First-principles data

1. α-cristobalite SiO<sub>2</sub>(101) surface with 4.9 single silanol groups per nm², band of the O-H stretch of OH bonded to Hf and Si (one mode per cell) at the reacting site after the step O-HfCl3* + O → O-HfOCl2* + Cl (earlier: HfCl4 binds at O-H and loses Cl as HCl), A<sub>cell</sub> = 1.6 nm²: PBEsol (remark: the product may have lower forms) mean length of the stretching bonds 0.982 Å